- tetragonal K1 Li4 Rb3 Te4 in I4mm, -1.5% biaxial strain in the (001) plane: r²SCAN (remark: doubtful) directionally averaged hole effective mass (harmonic mean) 0.820 mₑ
- trigonal Al3 As4 In3 P2 in P3m1, +1.5% biaxial strain in the (0001) plane, other dimensions held: r²SCAN directionally averaged hole effective mass (harmonic mean) 0.200 mₑ, strain energy per atom 5.594 meV atom⁻¹, ⟨σ_∥⟩ (tension positive) 2.368 GPa
- tetragonal Ga1 O3 Sb1 in P4mm: r2SCAN+D3(BJ) directionally averaged hole effective mass (harmonic mean) 0.561 mₑ
- hexagonal cesium manganese bromide in P6_3/mmc, -2% biaxial strain in the (0001) plane: PBEsol+U (remark: not the ground state; doubtful) directionally averaged hole effective mass (harmonic mean) 0.853 mₑ
- orthorhombic Cd2 Cu1 Ga1 S4 in Pmn2_1: r²SCAN directionally averaged hole effective mass (harmonic mean) 0.583 mₑ, median energy of optical transitions 5.831 eV
- monoclinic Cs2 Se5 in C2/m: HSE06 (remark: doubtful) directionally averaged hole effective mass (harmonic mean) 0.777 mₑ
- orthorhombic Ge1 O8 Si1 Ti2 in Pmma: r²SCAN directionally averaged hole effective mass (harmonic mean) 1.751 mₑ
- K2NiF4-type calcium orthogermanate in I4/mmm, -1.5% biaxial strain in the (001) plane: r²SCAN directionally averaged hole effective mass (harmonic mean) 1.282 mₑ, strain energy per atom 5.133 meV atom⁻¹, ⟨σ_∥⟩ (tension positive) -4.409 GPa
- tetragonal scheelite BiVO4 in I41/a, -3% uniaxial strain along [001], other dimensions held: PBEsol directionally averaged hole effective mass (harmonic mean) 1.060 mₑ, strain energy per atom 6.919 meV atom⁻¹, uniaxial stress (tension positive) -6.063 GPa
- tetragonal Ge1 Hf1 N2 O1 in I4mm: r²SCAN directionally averaged hole effective mass (harmonic mean) 0.628 mₑ, modulus of rigidity (Hill average) 36.55 GPa, modulus of elasticity (Hill average) 101.8 GPa, elastic tensor component C11 181.1 GPa, elastic tensor component C12 173.7 GPa
- LiAgIn2Se4 in I-4: LDA directionally averaged hole effective mass (harmonic mean) 0.340 mₑ
- monoclinic Bi1 Cs2 O4 Sb1 in C2: r2SCAN+D3(BJ) directionally averaged hole effective mass (harmonic mean) 3.770 mₑ